Calculated properties

compound, system, method, remark, thermodynamic threshold energy at 0 K [eV]
Mo⁺ + O⁻ ion-pair channel in gas-phase electron–MoO collisions, -, CCSD(T)//ωB97X-D3(BJ), not checked against measurements; some of this molecule's thresholds have a large triples correction, 11.02
gas-phase reaction e + SnBr → Sn⁺ + Br + 2e, -, CCSD(T)//ωB97X-D3(BJ), not checked against measurements, 10.41
gas-phase dissociative ionization e⁻ + Al(iBu)3 → Al(iBu)2 + iBu⁺ (rearranged) + 2 e⁻, -, PBE0-D3(BJ)//ωB97X-D3(BJ), not checked against measurements, 9.65
gas-phase ion-pair formation e⁻ + HfCl3(NHtBu) → HfCl2(NHtBu)⁺ (rearranged) + Cl⁻ + e⁻, -, B2GP-PLYP-D3(BJ)//ωB97X-D3(BJ), not checked against measurements, 8.21
gas-phase dissociative ionization e⁻ + AcOEt → CH3C(O)OCH2⁺ + CH3 + 2 e⁻, parent molecule: ethyl acetate, CCSD(T)//ωB97X-D3(BJ), -, 10.95
the gas-phase dissociative electron attachment e⁻ + GeH(NH2) → GeH + NH2⁻, -, ωB97M-V//ωB97X-D3(BJ), not checked against measurements, 3.07
gas-phase dissociative electron attachment e⁻ + Nb(NtBu)Cl2 → NbCl2⁻ + NtBu, -, PBE0-D3(BJ)//ωB97X-D3(BJ), not checked against measurements; a ground state's spin is unsure, 4.13
gas-phase reaction e + B(OH₂) → H₂O⁺ + B + 2e, -, CCSD(T)//ωB97X-D3(BJ), not checked against measurements; the neutral has a lower form, 12.68
the gas-phase dissociative electron attachment e⁻ + GeH3Br → GeH3 + Br⁻, -, PBE0-D3(BJ)//ωB97X-D3(BJ), not checked against measurements, 0.24
O-atom loss on electron ionization of gaseous In(O)H (products: InH⁺ + O + 2 e⁻), -, PBE0-D3(BJ)//ωB97X-D3(BJ), not checked against measurements, 11.16
the gas-phase dissociative electron attachment e⁻ + SnH2I → SnHI⁻ + H, -, r²SCAN-D4//ωB97X-D3(BJ), not checked against measurements, 0.02
the gas-phase dissociative electron attachment e⁻ + MgCl(OEt) → Mg(OEt)⁻ + Cl, -, PBE0-D3(BJ)//ωB97X-D3(BJ), not checked against measurements, 3.47
the gas-phase dissociative ionization e⁻ + CH2ClI → CH2Cl⁺ + I + 2 e⁻, -, B2GP-PLYP-D3(BJ)//ωB97X-D3(BJ), this method's mean absolute error is over its lab check's limit, 10.75
gas-phase dissociative ionization e⁻ + Mo(EtCp)2H → Mo(EtCp)2 + H⁺ + 2 e⁻, -, PBE0-D3(BJ)//ωB97X-D3(BJ), not checked against measurements, 16.21
gas-phase dissociative ionization e⁻ + iPrNH2 → iPr⁺ + NH2 + 2 e⁻, parent molecule: isopropylamine, ωB97M-V//ωB97X-D3(BJ), -, 10.84
the gas-phase dissociative ionization e⁻ + GaFBr → GaBr + F⁺ + 2 e⁻, -, B2GP-PLYP-D3(BJ)//ωB97X-D3(BJ), not checked against measurements, 20.52